BiInAs2 in R3m / PET-OMat-S (machine-learned potential) (remark: doubtful: it includes the strain energy of another functional's geometry) / formation energy per atom: 0.08 eV atom⁻¹
CuPbS$_3$ in P2$_1$/m, lattice parameters set to CuGeS$_3$ values / DFT-HSE06 (remark: doubtful: a control may not isolate what it is meant to, or may not be quite as described) / average DOS within approximately ±0.2 eV of the Fermi level: 0.203 states/eV per atom
Ti$_5$W$_3$C$_2$N$_2$ in C2 / DFT-HSE06 / calculated band gap: 0.00 eV
ordered In$_{0.2}$Al$_{0.8}$P$_{0.8}$Sb$_{0.2}$ in Imm2 / B1WC / calculated smallest valence-to-conduction band gap at the same k-point: 1.263 eV